Simulation summary

Q: What does DFT (r2SCAN) give for a Ga atom (bonded to 4 O; to 6 O without the defect; 2.38 Å from the defect) at an O vacancy (charge +2; the missing O was bonded to 2 In and 1 Ga; nearest metals Ga at 2.4 Å, In at 2.5 Å, In at 2.5 Å, Ga at 3.0 Å and Zn at 3.1 Å) in non-crystalline InGaZnO$_{4}$ (remark: not checked against measurements; a learned potential made the glass; without the cell's charged background, about 0.2 eV higher per unit of positive charge; with the core hole its sign may differ)?
A: The initial-state Ga 1s core-level binding energy shift relative to the Ga average in the defect-free film is 0.53 eV and the initial-state Ga 1s core-level shift (CLS) from the same atom's binding energy in the pristine structure is 0.37 eV.